Calculated properties

clean TiN(100), reaction HfI4 → HfI3* + I*, 1.16 nm² supercell, gas pressure 10 Pa by transition-state theory on rev-vdW-DF2//r²SCAN+rVV10 (remark: this method missed its lab check on sticking probabilities; the product can fall back, so it assumes a further step that takes 1 s) => log10 of the net rate per site in s⁻¹, ignoring competing reactions (150 °C) -11.8, log10 of the net rate per site in s⁻¹, ignoring competing reactions (250 °C) -9.4, log10 of the net rate per site in s⁻¹, ignoring competing reactions (350 °C) -7.8, log10 of the net rate per site in s⁻¹, ignoring competing reactions (450 °C) -6.6
SiFI2(ads) → SiI2(ads) + F(ads) on Si-terminated tetragonal WSi2(112) by harmonic transition-state theory on rev-vdW-DF2 (remark: this method missed its lab check on barriers; the surface itself rearranges) => log10 of the forward rate constant in s⁻¹ (200 °C) 3.1, log10 of the forward rate constant in s⁻¹ (300 °C) 4.7, log10 of the forward rate constant in s⁻¹ (400 °C) 5.9